Computed values

formula; case; method; remark; result
Si(001)-(2×1)-H surface with SB steps (unrebonded); "reaction SiHCl3(g) + H* → SiHCl2* + HCl(g) (exchange with a surface group; the two bonds swap partners) at a surface Si atom at a step's edge, 4.73 nm² cell"; transition-state theory on rev-vdW-DF2//r²SCAN+rVV10; not checked against measurements; log10 of the rate coefficient in s⁻¹ for crossing the barrier out of the adsorbed state at 800 °C 2.3
α-cristobalite SiO2(101) surface with a single-silanol density of 4.9 nm⁻²; reaction O-H* + RuCpEt(CO)2 → O-Ru(C5H5)(CO)2* + C2H6 (first ligand exchange), 1.63 nm² cell; transition-state theory on ωB97M-V//r²SCAN+rVV10; r2SCAN+rVV10 missed its lab check on barriers; "log10 of the rate coefficient in s⁻¹ for crossing the barrier out of the adsorbed state at 100 °C -3.1; log10 of the rate coefficient in s⁻¹ for crossing the barrier out of the adsorbed state at 200 °C 0.2; log10 of the rate coefficient in s⁻¹ for crossing the barrier out of the adsorbed state at 300 °C 2.4; log10 of the rate coefficient in s⁻¹ for crossing the barrier out of the adsorbed state at 400 °C 4.0"
otherwise H-covered Si(001)-2×1; "reaction SiH3CH3(g) → SiH3* + CH3* (dissociative adsorption; SiH3 goes to the Ge atom and CH3 to the Si atom) at neighbouring atoms of two dimers in one row (bare Si and bare Ge), 2.36 nm² cell"; transition-state theory on r²SCAN+rVV10; this method missed its lab check on barriers; "log10 of the rate coefficient in s⁻¹ for crossing the barrier out of the adsorbed state at 800 °C 7.1; log10 of the rate coefficient in s⁻¹ for crossing the barrier out of the adsorbed state at 1000 °C 7.9"
β-Si3N4(0001) slab capped with 6.0 NH2/nm² and 6.0 NH/nm²; etch step (*N)2(*NH)SiH + HF(g) + H2O(g) → (*N)2(*NH)SiF + H2(g) + H2O(g) (HF replacing H, with H2O as the proton's relay), 1.50 nm² cell; transition-state theory on HSE06-D3(BJ)//r²SCAN+rVV10; "r2SCAN+rVV10 missed its lab check on barriers; a higher saddle may lie on the way"; "common logarithm of the rate coefficient in s⁻¹ for crossing the barrier from the adsorbed state at 25 °C -21.6; common logarithm of the rate coefficient in s⁻¹ for crossing the barrier from the adsorbed state at 250 °C -7.0; common logarithm of the rate coefficient in s⁻¹ for crossing the barrier from the adsorbed state at 600 °C 0.9"
otherwise clean Ge(111)2×2 with adatoms; reaction Cl* + H* → HCl(g) (recombinative desorption) at an adatom and the nearest rest atom (Ge-Cl and Ge-H), 1.66 nm² cell; transition-state theory on r²SCAN+rVV10; "this method missed its lab check on barriers; the products lie above the transition state"; "log10 of k in 1/s for the activated step at a temperature of 300 °C 2.8; log10 of k in 1/s for the activated step at a temperature of 400 °C 4.3; log10 of k in 1/s for the activated step at a temperature of 500 °C 5.5"